{"formula": "N₂O* → N₂* + O* on Ir(111) precovered with 9.7 O/nm²", "case": "in-plane cell area 1.03 nm²", "xc": "harmonic transition-state theory on RPBE//rev-vdW-DF2", "remark": "the layer rearranges into a higher form than its reference, and a lower one may exist; the search may have missed a lower arrangement of the layer; the reactant is unbound in this method, so this means little", "log10(k_1/s⁻¹), forward step, T = 200 °C": -3.5, "log10(k_1/s⁻¹), forward step, T = 300 °C": -1.0, "log10(k_1/s⁻¹), forward step, T = 400 °C": 0.7}
{"formula": "(CH₃)₃CNH₂* → CH₃C(CH₂)(CH₃)NH₂* + H* on Mo(110) precovered with 5.3 I/nm²", "case": "in-plane cell area 1.12 nm²", "xc": "harmonic transition-state theory on optB88-vdW//rev-vdW-DF2", "remark": "the same calculation in rev-vdW-DF2 missed its lab check on clean surfaces' barriers; may be too fast, as any rise to the separated fragments isn't counted", "log10(k_1/s⁻¹), forward step, T = 200 °C": 2.7, "log10(k_1/s⁻¹), forward step, T = 300 °C": 4.4, "log10(k_1/s⁻¹), forward step, T = 400 °C": 5.5}
{"formula": "reaction Hf(N(CH3)2)2CpN* + H* → Hf(N(CH3)2)CpN* + HN(CH3)2* on Hf/N-terminated HfN(100)", "xc": "harmonic transition-state theory on RPBE//rev-vdW-DF2", "remark": "a much lower path may exist", "log10 of the forward reaction rate per site in s⁻¹ at unit coverages and 200 °C": -8.2, "log10 of the forward reaction rate per site in s⁻¹ at unit coverages and 300 °C": -4.4, "log10 of the forward reaction rate per site in s⁻¹ at unit coverages and 400 °C": -1.7, "log10 of the reverse rate constant in s⁻¹ at 300 °C, per site at unit coverages": -3.6}
{"formula": "reaction Rh(acac)(cod)* + O* → Rh(CH3C(O)CHC(CH2)O)(cod)* + OH* on Rh(111) precovered with 7.6 O per nm²", "case": "1.57 nm² cell, acac: acetylacetonate, cod: 1,5-cyclooctadiene", "xc": "harmonic transition-state theory on rev-vdW-DF2", "remark": "this method missed its lab check on clean surfaces' barriers; the layer rearranges into a higher form than its reference, and a lower one may exist; the layer has a lower arrangement that the search missed; the search may have missed a lower arrangement of the layer; may be too fast, as any rise to the separated fragments isn't counted", "log10 of the forward reaction rate per site in s⁻¹ at unit coverages and 200 °C": -0.2, "log10 of the forward reaction rate per site in s⁻¹ at unit coverages and 300 °C": 2.1, "log10 of the forward reaction rate per site in s⁻¹ at unit coverages and 400 °C": 3.6}
{"formula": "CH₃CH₂I(a) → CH₃CHI(a) + H(a) on Ru(0001) precovered with 1.3 hexafluoroacetylacetonato ligands/nm²", "case": "1.59 nm² cell, hfac: hexafluoroacetylacetonate", "xc": "harmonic transition-state theory on rev-vdW-DF2", "remark": "this method missed its lab check on clean surfaces' barriers; only an estimate, as no saddle converged; further bonds break past the saddle", "log10(k_1/s⁻¹), forward step, T = 200 °C": 7.3, "log10(k_1/s⁻¹), forward step, T = 300 °C": 8.2, "log10(k_1/s⁻¹), forward step, T = 400 °C": 8.8, "log10 of the reverse rate constant in s⁻¹ at 300 °C, per site at unit coverages": 5.9}